First-principles data

Q: What does r²SCAN+rVV10 give for a zero-bias junction of w-Zn0.67Mg0.33O(0001) with N-terminated NbN(111) on both sides (single-domain film 8 cation planes thick, atomically sharp contacts, less abundant cation ordered in zigzag chains, rock-salt NbN strained to match the film, interface at the tail of the polarization vector) (remark: not checked against measurements; an electrode reconstructed)?
A: The areal density of Mg(film)–Nb(electrode) contacts is 3.7 per nm², the closest Mg(film)···Nb(electrode) contact is 3.01 angstrom and the average length of interfacial contacts between Mg atoms of the film and Nb atoms of the electrode is 3.01 angstrom.